DFT results

compound	symmetry	case	functional	maximum site-projected spin moment [μ_B]
iridium tetrafluoride	Fdd2	under 5 GPa	DFT (r2SCAN)	0.694